Computed values

crystal, case, method, result
the gas-phase abstraction Nb(CH3)3Cl2 + OH → Nb(CH2)(CH3)2Cl2 + H2O, -, ωB97X-D3(BJ), activation entropy at 298 K and 1 bar relative to the separated reactants on the doublet surface -124.7 J/(mol K); zero-point energy correction to the activation enthalpy from separated reactants (doublet pathway) -4.0 kJ/mol
SiH(OCH3)3 + AlH3 → SiH2(OCH3)2 + AlH2(CH3O) (gas-phase ligand exchange), -, ωB97X-D3(BJ), "singlet TS entropy relative to isolated reactants (T = 298 K, p = 1 bar) -168.0 J/(mol K); zero-point vibrational energy contribution to the enthalpy of activation from separated reactants along the singlet path 13.6 kJ/mol"
gas-phase ligand exchange Cu(acac)2 + Al(CH3)3 → Cu(acac)(CH3) + Al(acac)(CH3)2, acac: acetylacetonate, ωB97X-D3(BJ), activation entropy at 298 K and 1 bar relative to the separated reactants on the doublet surface -204.8 J/(mol K); zero-point energy correction to the activation enthalpy from separated reactants (doublet pathway) 7.9 kJ/mol
gas-phase oxidative addition of CH3CH2I to Pt(PF3)3 to form Pt(C2H5)I(PF3)3, -, ωB97X-D3(BJ), "singlet TS entropy relative to isolated reactants (T = 298 K, p = 1 bar) -177.6 J/(mol K); zero-point vibrational energy contribution to the enthalpy of activation from separated reactants along the singlet path -0.4 kJ/mol"
the gas-phase protolysis Al(C2H5)I2 + HI → AlI3 + C2H6, -, ωB97X-D3(BJ), "singlet TS entropy relative to isolated reactants (T = 298 K, p = 1 bar) -154.0 J/(mol K); zero-point vibrational energy contribution to the enthalpy of activation from separated reactants along the singlet path 0.8 kJ/mol"
Ti(CH3)Cl3 + SiH2Cl2 → TiHCl3 + SiHCl2CH3 (gas-phase ligand exchange), -, ωB97X-D3(BJ), "singlet TS entropy relative to isolated reactants (T = 298 K, p = 1 bar) -194.5 J/(mol K); zero-point vibrational energy contribution to the enthalpy of activation from separated reactants along the singlet path 10.9 kJ/mol"
gas-phase reaction Ga(C2H5)2I + HI → Ga(C2H5)I2 + C2H6, -, ωB97X-D3(BJ), "singlet TS entropy relative to isolated reactants (T = 298 K, p = 1 bar) -146.1 J/(mol K); zero-point vibrational energy contribution to the enthalpy of activation from separated reactants along the singlet path 0.9 kJ/mol"
the gas-phase protolysis NiCp2 + PH3 → Ni(PH2)Cp + CpH, -, ωB97X-D3(BJ), "ΔS‡(298 K, 1 bar) from separated reactants on the triplet surface -124.4 J/(mol K); zero-point energy contribution to the activation enthalpy relative to the separated reactants on the triplet pathway -3.9 kJ/mol"